{"compound": "cubic SnNbFe2", "space_group": "Fm-3m", "method": "PBEsol", "calculated band gap [eV]": 0.00}
{"compound": "rhombohedral VPS3", "space_group": "R-3", "method": "HSE06", "calculated band gap [eV]": 2.86}